H-phase Ti2CS, (0001) biaxial strain, ε = +2%
functional: GGA-PBEsol
calculated band gap: 0.00 eV
observed: unstrained Ti2CS (MAX phase, P63/mmc): band gap 0 eV (a metal, no gap)